Computed values

| Formula | Space group | Case | Theory | Result |
|---|---|---|---|---|
| La-Ir-Ga compound La3Ir3Ga2 | P2_1/m | Vac_Ir (q = 0) (8-fold site), periodic cell with 32 atoms | r2SCAN+SOC | density of states within about 0.4 eV of the Fermi level 0.660 states/eV per atom |
| Ti-Hf-Zr compound TiHf5Zr3 | P-62m | - | BLYP | density of states within about 0.4 eV of the Fermi level 1.088 states/eV per atom |
| Ta2Mo2Se7Te | Pm | - | SG4 | density of states within about 0.4 eV of the Fermi level 0.578 states/eV per atom |
| AgMnSnSe4 | Imma | neutral Mn vacancy, 28-atom cell | r2SCAN meta-GGA | density of states within about 0.4 eV of the Fermi level 0.378 states/eV per atom; spin polarisation near the Fermi level 18.19 %; net spin moment of the cell 9.076 μB; largest spin moment on one atom 3.560 μB |
| CaFeCoC2 (calcium iron cobalt carbide) | I-4m2 | Zr_Ca, 1/5 substitution | DFT (PBEsol) | density of states within about 0.4 eV of the Fermi level 0.425 states/eV per atom |
| Hf-Pd-In compound HfPd6In | P4/mmm | In_Pd (q = 0) (next to 4 In and 8 Pd), periodic cell with 32 atoms | r2SCAN+SOC | density of states within about 0.4 eV of the Fermi level 0.186 states/eV per atom |
| CrSi4P4 | P1 | Pb_P (site 1 of 4), 1/16 substitution | r2SCAN meta-GGA | density of states within about 0.4 eV of the Fermi level 0.182 states/eV per atom; net spin moment of the cell 9 μB; largest spin moment on one atom 2.510 μB |
| HfRu3C (hafnium ruthenium carbide) | Pm-3m | F_C, 1/8 substitution | HSE06 hybrid DFT | density of states within about 0.4 eV of the Fermi level 0.403 states/eV per atom |
| CaV3Sb4 (calcium vanadium antimonide) | Fmmm | - | WC | density of states within about 0.4 eV of the Fermi level 0.804 states/eV per atom |
| Ti-Ni-Al compound TiNi2Al5 | P2/m | - | DFT (PBEsol) | density of states within about 0.4 eV of the Fermi level 0.609 states/eV per atom |
| Ta2Nb3CN4 | P-6m2 | - | mBEEF | density of states within about 0.4 eV of the Fermi level 0.298 states/eV per atom |
| Y-Pt-In-Ga compound Y2Pt4InGa | P-3m1 | - | MS0 | density of states within about 0.4 eV of the Fermi level 0.481 states/eV per atom |
| Ti-Ir-Rh compound Ti4IrRh | P4/mmm | Vac_Ti (q = 0) (next to 1 Ir, 4 Rh and 9 Ti), periodic cell with 24 atoms | r2SCAN meta-GGA | density of states within about 0.4 eV of the Fermi level 0.769 states/eV per atom |
| RuIr2NiAl4 | P4mm | Pt substituting for Ir (14-fold site), 1 in 8 | r2SCAN+SOC | density of states within about 0.4 eV of the Fermi level 0.265 states/eV per atom |
| Ru2Co3NiAl6 | Pmmm | neutral Al vacancy (next to 6 Al, 4 Co and 4 Ru), 24-atom cell | r2SCAN meta-GGA | density of states within about 0.4 eV of the Fermi level 0.592 states/eV per atom |
| Sc-Ti-Ga compound ScTi2Ga4 | I4/mmm | Ga_Sc (q = 0), periodic cell with 28 atoms | DFT-LDA | density of states within about 0.4 eV of the Fermi level 0.782 states/eV per atom |